Computed values

## wurtzite CdSe, +1.6% biaxial strain in the (0001) plane
PET-MAD-S 1.6 (machine-learned potential) results
remark: without LO-TO splitting
highest-frequency Γ mode without LO–TO splitting: 180 cm⁻¹

## Ba4GaTaO8 (barium gallium tantalum oxide) (#12), +3.6% uniaxial strain along [100], other dimensions held
GGA-PBE results
avg. NN distance rNN: 2.248 angstrom
shortest Ba–neighbor distance in the first coordination shell: 2.772 angstrom
distance from Ba to its farthest first-shell neighbor: 3.045 angstrom

## Zn2SSe (#160)
PBE+D3(BJ) results
calculated Eg: 1.42 eV

## PtTaVS6 (platinum tantalum vanadium sulfide), 2D form
MACE-MPA-0 (machine-learned potential) results
E_f: -0.67 eV atom⁻¹

## BiSbTe3, 2D form
GGA-PBEsol results
ionization energy: 5.12 eV

## intermetallic ZrMoCr4 (#164)
GGA-PBE results
E_f: 0.06 eV atom⁻¹

## Cs2AgInCl6 double perovskite (Fm-3m), at 1.5 GPa
PBE0@PBE results
calculated Eg: 3.07 eV

## WMoO6 (tungsten molybdenum oxide) (#38), -1% biaxial strain in the (001) plane
GGA-PBEsol results
remark: without LO-TO splitting
highest-frequency Γ mode without LO–TO splitting: 997 cm⁻¹

## intermetallic TiNi2Au (#225)
EAM (force field) results
remark: doubtful: the cell is unstable against strain in DFT
bulk modulus: 135 GPa

## intermetallic Fe4Co3Pt (#123)
GGA-PBEsol results
cell volume per atom: 11.7 A^3/atom

## intermetallic LuIn3 (#221)
GGA-PBE results
⟨vF⟩: 7.874 10⁵ m/s
modulus of rigidity (Hill average): 23.68 GPa
Hill Young's modulus EH: 62.07 GPa
elastic constant C11: 83.17 GPa
elastic constant C12: 40.26 GPa
elastic constant C44: 25.30 GPa

## LiPtIn2 (Fm-3m)
r²SCAN results
electronic density of states near the Fermi level (within about 0.2 eV): 0.230 states/eV per atom
⟨vF⟩: 11.88 10⁵ m/s

## MnOF (Pnma)
rev-vdW-DF2 results
length of lattice vector a: 11.33 angstrom
unit cell dimension b: 3.718 angstrom
c: 3.237 angstrom
density ρ: 4.381 g/cc
avg. NN distance rNN: 1.900 angstrom
shortest Mn–neighbor distance in the first coordination shell: 1.892 angstrom

## BaCdSb2 (I4/mmm), -1.5% biaxial strain in the (001) plane
GGA-PBEsol results
strain along the (001) plane normal: 1.463 %

## TiNb2TaC4 (titanium niobium tantalum carbide) (#10), -0.8% biaxial strain in the (010) plane
optB86b-vdW results
electronic density of states near the Fermi level (within about 0.2 eV): 0.355 states/eV per atom

## KGaF4 (I4/mcm)
HSE06@PBE results
calculated minimum direct band gap: 6.928 eV

## NbTa3Si4 (niobium tantalum silicide) (#47)
GGA-PBE results
electronic density of states near the Fermi level (within about 0.2 eV): 0.415 states/eV per atom

## In4AlP2As3 (#5)
GGA-PBEsol results
E_f: -0.25 eV atom⁻¹

## GaS, sheet
HSE06@PBE results
calculated minimum direct band gap: 3.421 eV

## intermetallic NiCu (#141), +1.5% biaxial strain in the (001) plane
MACE-MPA-0 (machine-learned potential) results
elastic strain energy: 2.195 meV per atom
avg. in-plane stress (+ = tension): 1.989 GPa

## SbNbN2Cl2 (#160), +6.75% shear strain between [1-100] and [0001]
r²SCAN+rVV10 results
calculated Eg: 0.00 eV

## intermetallic Ru3Co (#44), +1.5% uniaxial strain along [010]
PET-OMat-S (machine-learned potential) results
cell volume per atom: 13.1 A^3/atom

## AlPS4 (I222)
GW (G0W0@PBE) results
calculated Eg: 4.26 eV

## PbSnSeTe (#123), -1% biaxial strain in the (001) plane
vdW-DF2 results
calculated minimum direct band gap: 0.553 eV